We ran HSE06+D3(BJ) on a neutral vacant Sn site (site 5 of 5) in Sn5Mg3O8 in Pm, monoclinic (32-atom supercell, referenced to the pure elements) (remark: doubtful: it includes the strain energy of another functional's geometry) and found that its defect formation energy is 2.10 eV.
We ran HSE06+D3 on a freestanding sheet of SnHfS4 in C2/c, monoclinic (number of layers: 2) and found that its ionization potential is 7.37 eV.
We ran PBEsol on a neutral Al vacancy (site 2 of 2) in ScIn2Al2N5 in Cm (30-atom cell) and found that its net spin moment of the cell is 0.923 μB and its largest spin moment on one atom is 0.277 μB.
When a neutral vacant Se site (next to 1 Pt and 2 Te) in a sheet of PtTeSe4 (36-atom simulation cell) is calculated with SG4, the ionization potential is 5.06 eV.
We ran r2SCAN on the NiNbAs (100) surface in Pnma, orthorhombic (film 9.4 angstroms in thickness) and found that its work function is 4.93 eV.
We ran HSE06 on the CuPtNb (11-20) surface in P-6m2, hexagonal (film 10.8 angstroms in thickness) (remark: doubtful: it includes the strain energy of another functional's geometry) and found that its surface energy is 2.37 J/m².
We ran HSE06 on Cu on the Fe site (13-fold site) in Fe2Si in P-62m, hexagonal (on 1 of 18 sublattice sites) and found that its density of states within about 0.4 eV of the Fermi level is 0.310 states/eV per atom, its spin polarisation near the Fermi level is -15.06 %, its net spin moment of the cell is 41.01 μB and its largest spin moment on one atom is 2.896 μB.
We ran r2SCAN on a (11-20) film of Rb2K2BeAs2 (about 8 Å thick (on the ordered crystal's own axes), with Fe for the outermost Be) and found that its ionization potential is 2.64 eV.